DFT results

At the HSE06+D3 level, CuMg2GaSe4 (space group I-42m) shows a calculated band gap of 2.40 eV.